Simulation summary

When YHfCo4 intermetallic (F-43m, No. 216) is calculated with DFT-r2SCAN, the states at the Fermi level per eV per atom of its element (Y 4d) is 0.42, the states at the Fermi level per eV per atom of its element (Hf 5d) is 0.57 and the states at the Fermi level per eV per atom of its element (Co 3d) is 0.76.
When the magnesium cobalt iron oxide MgCoFe4O8 (R3m, No. 160) is calculated with r2SCAN+U, the shear modulus is 76.2 GPa, the Young's modulus is 201 GPa, the Poisson ratio is 0.32, the density is 4.85 g/cm³, the hydrostatic bulk modulus is 182 GPa and the universal anisotropy index is 0.38.
When BaAg2In9 intermetallic (P6/mmm, No. 191) is calculated with DFT-r2SCAN, the interband ε2 (3 eV) is 7.1 and the interband ε2 (5 eV) is 2.0.
When the palladium platinum germanide Pd6PtGe2 (R-3m, No. 166) is calculated with DFT-r2SCAN, the mean Bader charge (Pd) is -0.11 e, the mean Bader charge (Pt) is -0.39 e and the mean Bader charge (Ge) is 0.53 e.
We ran DFT-r2SCAN on Sr3Mg2Al9 (Immm) and found that its interband ε2 (0.5 eV) is 51, its interband ε2 (0.75 eV) is 31, its interband ε2 (1 eV) is 29, its interband ε2 (1.25 eV) is 28, its interband ε2 (1.5 eV) is 28 and its interband ε2 (2 eV) is 29.
When C16H8Cl2N2O2S2 (P-1, No. 2) is calculated with r2SCAN+rVV10 shifted to the HSE06 gap, the theoretical onset above band gap is 0.00 eV, the onset of direct absorption at 10 per μm is 1.86 eV and the efficiency of an ideal solar cell 0.5 μm thick by direct absorption is 26.7 %.
We ran DFT-r2SCAN on the tantalum platinum carbide Ta4PtC2 (Cmcm, No. 63) and found that its permittivity at 633 nm (ε1) is 0.13 and its permittivity at 633 nm (ε2) is 21.
When LiCuVO4 (Imma) is calculated with DFT-r2SCAN, the gap slope with pressure is -63.3 meV/GPa, the theoretical gap slope with log volume is 5.79 eV, the theoretical least direct gap slope with log volume is 5.04 eV, the log moment slope with log volume is 0.05 and the hydrostatic bulk modulus is 91.5 GPa.
When Ta5RuRh4 (P4/mmm) is calculated with DFT-r2SCAN, the formation energy is -0.4 eV/atom.
We ran DFT-r2SCAN on Au6Zn5 (Immm) and found that its volume is 16 Å³/atom.
We ran DFT-r2SCAN on Zr10Ge7 (P-31m) and found that its interband ε2 (3 eV) is 13 and its interband ε2 (5 eV) is 13.
We ran DFT-r2SCAN on La2Pd4GaSn (P-3m1) and found that its resistivity times mean free path along worst axis is 31.3 ×10⁻¹⁶ Ω m².
When PtSbS (P2_13, No. 198) is calculated with DFT-r2SCAN, the bulk modulus is 109 GPa.
We ran DFT-HSE06 on the erbium hydride ErH3 (Fm-3m, No. 225) (remark: 4f levels left out) and found that its theoretical band gap is 0.0 eV.
When the potassium sodium technetium oxide K3Na2TcO6 (C2/m, No. 12) is calculated with DFT-r2SCAN, the mean Bader basin volume (K) is 17.8 Å³, the mean Bader basin volume (Na) is 8.2 Å³, the mean Bader basin volume (Tc) is 8.6 Å³ and the mean Bader basin volume (O) is 15.3 Å³.
We ran DFT-HSE06 on the cesium silver plutonium telluride CsAgPuTe3 (Cmcm, No. 63) (remark: HSE06 closes the semilocal gap, though in our runs on magnetic salts it nearly always widened so narrow a gap, so its electrons may have settled in another state) and found that its theoretical band gap is 0.0 eV.
We ran DFT-HSE06 on Y3MnO6 (Cmc21) and found that its sizes of the largest moments within atomic spheres (Mn) is 3.19 μB.
We ran r2SCAN+rVV10 on the barium calcium silver antimonide Ba2CaAg3Sb4 (P-4m2, No. 115) and found that its theoretical band gap with spin-orbit coupling is 0.00 eV.
When the ruthenium rhodium phosphide RuRhP (F-43m, No. 216) is calculated with DFT-r2SCAN, the colour CIELAB (L*) is 76, the colour CIELAB (a*) is 2, the colour CIELAB (b*) is 2 and the colour CIELAB (C*) is 3.
When HfTaRu2 intermetallic (Fm-3m, No. 225) is calculated with DFT-r2SCAN, the interband ε2 (0.5 eV) is 71, the interband ε2 (0.75 eV) is 31, the interband ε2 (1 eV) is 16, the interband ε2 (1.25 eV) is 15, the interband ε2 (1.5 eV) is 14 and the interband ε2 (2 eV) is 15.
When the zinc molybdenum oxide ZnMo2O4 (P-1, No. 2) is calculated with r2SCAN+U, the shear modulus is 52.6 GPa, the Young's modulus is 142 GPa, the Poisson ratio is 0.35, the density is 5.97 g/cm³, the hydrostatic bulk modulus is 149 GPa and the universal anisotropy index is 0.96.
We ran DFT-r2SCAN on Ta2AuZn intermetallic (Cmm2, No. 35) and found that its width of hyperbolic range is 0.00 eV and its mean interband ε2 from 800 to 2500 nm is 43.
When C10H10AuClN2S2 (C2/c, No. 15) is calculated with r2SCAN+rVV10, the formation energy is -0.1 eV/atom.
When Y2Mn2GeSiC (Cm) is calculated with DFT-r2SCAN, the electrons per atom (filled shells, Y 4d) is 2.1, the electrons per atom (filled shells, Mn 3d) is 5.7, the band centre from the Fermi level (filled shells, Mn 3d) is -2.84 eV, the electrons per atom (filled shells, Ge 4s) is 1.4, the band centre from the Fermi level (filled shells, Ge 4s) is -9.27 eV and the electrons per atom (filled shells, Ge 4p) is 3.2.
We ran r2SCAN+rVV10 on La3CSb (P6_3/mmc, No. 194) and found that its band centre from the Fermi level (filled shells, Sb 5s) is -9.36 eV, its electrons per atom (filled shells, Sb 5p) is 3.7 and its band centre from the Fermi level (filled shells, Sb 5p) is -2.65 eV.
We ran r2SCAN+rVV10 on C5H8N2O2 (Pnma) and found that its distance to the next valence band is 0.00 eV.
When TaSe2 (Pm) is calculated with r2SCAN+rVV10, the elastic constant (C44) is 12.1 GPa, the elastic constant (C55) is 12.0 GPa, the elastic constant (C66) is 60.1 GPa, the elastic constant (C15) is -3.0 GPa, the elastic constant (C25) is 2.8 GPa and the elastic constant (C35) is 0.2 GPa.
We ran DFT-r2SCAN on V2W3 (P-1) (remark: metallic, and in good metals electrons carry most of the heat) and found that its bulk over shear modulus is 2.85, its longitudinal sound speed is 5.20 km/s, its transverse sound speed is 2.54 km/s, its mean sound speed is 2.85 km/s, its Debye temperature is 346 K and its minimum lattice thermal conductivity is 0.95 W/(m K).
When CaPbMn2F8 (Cmmm) is calculated with r2SCAN+U shifted to the HSE06 gap, the onset of direct absorption at 1 per μm is 5.47 eV, the theoretical onset above band gap is 0.24 eV, the onset of direct absorption at 10 per μm is 6.25 eV, the direct absorption at 589 nm is 0.00 per μm and the efficiency of an ideal solar cell 0.5 μm thick by direct absorption is 0.0 %.
We ran DFT-r2SCAN on InVO4-I and found that its electron effective mass is 3.50 m_e.
We ran r2SCAN+rVV10 on La8AsTe4S3 (R-3m, No. 166) and found that its states at the Fermi level per eV per atom of its element (S 3p) is 0.030.
We ran r2SCAN+rVV10 shifted to the HSE06 gap on TlGeClF2 (P2_1/m, No. 11) and found that its onset of direct absorption at 1 per μm is 4.46 eV, its theoretical onset above band gap is 0.14 eV, its onset of direct absorption at 10 per μm is 4.57 eV, its direct absorption at 589 nm is 0.00 per μm and its efficiency of an ideal solar cell 0.5 μm thick by direct absorption is 0.0 %.